DFT results

C4H18Cl4MnN8O4 (P21/c) | r2SCAN+rVV10 | electron effective mass m* 5.50 mₑ
Br6 Fe1 Rb2 Sn1 (Immm) | r2SCAN+U+rVV10 | electron effective mass m* 1.20 mₑ